Simulation summary

* (010)-oriented ordered Si0.5Ge0.5 surface (Ama2, No. 40), 11.1 Å film, hydrogen-capped: DFT (PBE) calculated smallest valence-to-conduction band gap at the same k-point 1.090 eV
* ordered BiSbSe0.5Te2.5 (P1, No. 1), neutral Bi on the Sb site (next to 1 Se and 5 Te), 30-atom cell, from the pure elements: PET-OMat-S+D3(BJ) (machine-learned potential) formation energy -0.23 eV
* HfSnO4 (Cmmm), (100) surface, 6.7 Å film: rSCAN electron affinity 5.82 eV
* TiNbN2 (I41/amd, No. 141), neutral N-site vacancy, 32-atom cell: DFT (r2SCAN) mean outward relaxation of the nearest neighbours around the defect -0.034 angstrom, largest displacement magnitude among host-lattice atoms 0.071 angstrom
* (001)-oriented B33 ZrNi surface, 8.1 Å film: DFT (PBE) electron work function 3.88 eV
* (11-20)-oriented InBNP surface (R3m, No. 160), 6.8 Å film: hybrid DFT (HSE06) calculated band gap E_g 1.24 eV
* Co3Ga (P63/mmc, No. 194), substitutional Al impurity at the Ga site, 1 in 6: MACE-MPA-0 (machine-learned potential) substitution energy E_sub -0.47 eV
* (010)-oriented ordered Hf0.5Zr0.5O2 surface (P21/c, No. 14), 9.7 Å film: DFT (PBEsol) average nearest-neighbor distance 1.999 angstrom, film thickness measured between the outermost atomic centers 9.212 angstrom, shortest interatomic distance 1.963 angstrom
* (11-20)-oriented MnFe3 surface (R-3m, No. 166), 7.2 Å film: DFT (PBEsol) (remark: doubtful) average nearest-neighbor distance 2.277 angstrom, film thickness measured between the outermost atomic centers 5.747 angstrom, shortest interatomic distance 2.255 angstrom
* beta-Si3N4 (P63/m): HSE06@PBE calculated largest spacing between adjacent energy levels near the Fermi level 5.689 eV, calculated E_LUMO − E_HOMO 5.689 eV [measured: Si3N4 (amorphous): band gap 5.0 eV (298 K)]
* (11-20)-oriented CuPt-ordered InAs0.5Sb0.5 surface, 8.8 Å film: PBE+D3(BJ) ionisation energy 4.68 eV
* TaMo2C3 (P-6m2), S substituting for C (site 4 of 4), 4.17% S: DFT (PBE) mean density of states in a window of roughly ±0.4 eV centred on E_F 0.370 states/eV per atom
* lautite (CuAsS), (010)-oriented surface, 3.8 Å film: RPBE ionisation energy 4.95 eV
* BeZnO2 (I-42d): DFT (PBE) lattice constant a 4.301 angstrom, lattice parameter c 8.017 angstrom, ρ_calc 4.764 g/cm^3, average nearest-neighbor distance 1.754 angstrom, shortest interatomic distance 1.674 angstrom
* YCuCoP2 (I-4m2), (100) surface, 5.8 Å film: DFT-LDA electron work function 4.46 eV
* pyrite-type NiAs2 (Pa-3), neutral As vacancy, 24-atom cell, As-rich: DFT (PBEsol) (remark: doubtful: it includes the strain energy of another functional's geometry) formation energy 2.38 eV
* Ga5AlN6 (P31m): PBE0@PBE calculated band gap E_g 4.23 eV
* SnSiC2 (R3m), (11-20) surface, 10.0 Å film: DFT (PBE) surface energy 1.79 J/m^2
* Ge (P43212), (001) surface, 7.2 Å film, hydrogen-capped: hybrid DFT (HSE06) calculated smallest valence-to-conduction band gap at the same k-point 2.111 eV
* LaPt5 (P6/mmm, No. 191), neutral Pt self-interstitial, 36-atom cell, La-rich: DFT (r2SCAN) (remark: doubtful) formation energy 2.37 eV
* TiSi, (100) film, about 7 Å thick, with V for the outermost Ti: DFT (PBEsol) electron work function 4.18 eV
* ilmenite-type MgGeO3 (R-3), (0001) surface, 9.2 Å film: DFT (PBEsol) ionisation energy 5.85 eV
* cubic La2O3 (Ia-3, No. 206), substitutional Lu impurity at the La site (site 2 of 2), 1 in 16: HSE06+D3(BJ) calculated largest spacing between adjacent energy levels near the Fermi level 4.761 eV, calculated E_LUMO − E_HOMO 4.761 eV [measured: La2O3 (C-form, Ia-3): optical gap 5.6 eV (film, onset of strong absorption, UV absorption edge)]
* MgZnGeO4 (C2/m, No. 12), substitutional N impurity at the O site (site 1 of 3), 6.25% N: optB88-vdW net spin magnetisation per cell 1 Bohr magnetons, largest on-site spin moment 0.495 Bohr magnetons